First-principles data

Crystal & System & Theory & Remark & Result \\
\hline
wurtzite GaN with Mg on 12.5% of the cation sites and Sn on 12.5% of the cation sites & stress-free, one quasi-random Ga36Mg6Sn6N48 cell, single domain & GGA-PBEsol & not checked against measurements & piezoelectric stress constant e33 1.01 C/m2; piezoelectric stress constant e31 -0.49 C/m2; piezoelectric stress constant e15 -0.32 C/m2; piezoelectric modulus e$_{31}$,f of a laterally clamped film -0.79 C/m2 \\
calcium-doped wurtzite ZnS (33.3% of cation sites) & zero stress, one Zn$_{32}$Ca$_{16}$S$_{48}$ special quasirandom structure (SQS), single-domain & r²SCAN & not checked against measurements & piezoelectric stress constant e33 1.06 C/m2; piezoelectric stress constant e31 -0.21 C/m2; piezoelectric stress constant e15 -0.23 C/m2; piezoelectric modulus e$_{31}$,f of a laterally clamped film -0.83 C/m2 \\
polar orthorhombic (Pca21) Hf$_{0.5}$Zr$_{0.5}$O$_2$ with Tm on 12.5% of the cation sites and compensating vacancies on 3.12% of the O sites & at zero stress, single quasirandom Hf$_{14}$Zr$_{14}$Tm$_4$O$_{62}$ supercell without domain walls, tensor axes: 1 long axis, 3 along P (P = 0 in fluorite) & r²SCAN & not checked against measurements; functionals disagree widely & piezoelectric stress constant e33 -0.52 C/m2 \\
magnesium-doped wurtzite ZnS (41.7% of cation sites) & zero stress, one Zn$_{28}$Mg$_{20}$S$_{48}$ special quasirandom structure (SQS), single-domain & GGA-PBEsol & not checked against measurements & piezoelectric stress constant e33 0.40 C/m2; piezoelectric stress constant e31 -0.21 C/m2; piezoelectric stress constant e15 -0.16 C/m2; piezoelectric modulus e$_{31}$,f of a laterally clamped film -0.37 C/m2 \\
N-doped Pca2₁ Hf$_{0.5}$Zr$_{0.5}$O$_2$ with N substituting on 3.12% of the anion sublattice and compensating O vacancies on 1.56% of O sites & (111) film, -2% biaxial strain, Hf$_{16}$Zr$_{16}$O$_{61}$N$_2$ SQS cell, single domain, axis 1 = long axis, axis 3 ∥ P (fluorite reference) & DFT-LDA & not checked against measurements & piezoelectric stress constant e33 -1.67 C/m2; piezoelectric stress constant e31 -0.67 C/m2; piezoelectric stress constant e32 -1.49 C/m2; piezoelectric stress constant e15 -0.02 C/m2; piezoelectric stress constant e24 0.81 C/m2 \\
polar orthorhombic (Pca21) HfO$_2$ with Pr on 18.8% of the cation sites and compensating vacancies on 4.69% of the O sites & at zero stress, single quasirandom Hf$_{26}$Pr$_6$O$_{61}$ supercell without domain walls, tensor axes: 1 long axis, 3 along P (P = 0 in fluorite) & r²SCAN+rVV10 & not checked against measurements; the polar phase is strongly distorted & piezoelectric stress constant e33 -0.85 C/m2; piezoelectric stress constant e31 -0.91 C/m2; piezoelectric stress constant e32 -0.60 C/m2; piezoelectric stress constant e15 0.09 C/m2; piezoelectric stress constant e24 0.41 C/m2 \\
polar orthorhombic (Pca21) ZrO2 with Ca on 3.12% of the cation sites and W on 3.12% of the cation sites & stress-free, one quasi-random Zr30CaWO64 cell, single domain, axis 1 the long one and 3 along the polarization as counted from fluorite & r²SCAN & not checked against measurements & piezoelectric stress constant e33 -1.70 C/m2; piezoelectric stress constant e31 -2.58 C/m2; piezoelectric stress constant e32 -2.06 C/m2; piezoelectric stress constant e15 -0.38 C/m2; piezoelectric stress constant e24 0.72 C/m2 \\
HfO$_2$ (polar orthorhombic, No. 29) doped with La and V on 6.25% and 6.25% of the cation sites respectively & at zero stress, single quasirandom Hf$_{28}$La$_2$V$_2$O$_{64}$ supercell without domain walls, tensor axes: 1 long axis, 3 along P (P = 0 in fluorite) & r²SCAN & not checked against measurements; functionals disagree widely & piezoelectric stress constant e33 -0.82 C/m2 \\
(Na, B)-codoped w-ZnO with Na on 16.7% and B on 16.7% of cation sites & zero stress, one Zn$_{32}$Na$_8$B$_8$O$_{48}$ special quasirandom structure (SQS), single-domain & DFT-LDA & not checked against measurements & piezoelectric stress constant e33 1.25 C/m2; piezoelectric stress constant e31 -0.27 C/m2; piezoelectric stress constant e15 -0.35 C/m2; piezoelectric modulus e$_{31}$,f of a laterally clamped film -0.86 C/m2 \\
C-doped Pca2₁ HfO$_2$ with C substituting on 1.56% of the anion sublattice and compensating O vacancies on 1.56% of O sites & cell and ions relaxed to zero stress, Hf$_{32}$CO$_{62}$ cell, single-domain state, 1 along the long axis, 3 along P measured from the fluorite phase & GGA-PBEsol & not checked against measurements & piezoelectric stress constant e33 -1.04 C/m2; piezoelectric stress constant e31 -1.37 C/m2; piezoelectric stress constant e32 -1.19 C/m2; piezoelectric stress constant e15 -0.16 C/m2; piezoelectric stress constant e24 0.76 C/m2 \\
ZrO$_2$ (polar orthorhombic, No. 29) doped with Sc and W on 6.25% and 3.12% of the cation sites respectively & at zero stress, single quasirandom Zr$_{29}$Sc$_2$WO$_{64}$ supercell without domain walls, tensor axes: 1 long axis, 3 along P (P = 0 in fluorite) & GGA-PBEsol & not checked against measurements & piezoelectric stress constant e33 -1.66 C/m2; piezoelectric stress constant e31 -1.91 C/m2; piezoelectric stress constant e32 -1.88 C/m2; piezoelectric stress constant e15 -0.31 C/m2; piezoelectric stress constant e24 0.76 C/m2 \\